First-principles data

HfSeTe, neutral selenium monovacancy in a sheet, in-plane strain ε_xx = ε_yy = +2%, 36 atoms per cell by DFT-PBE (remark: doubtful) → vacuum work function 4.6 eV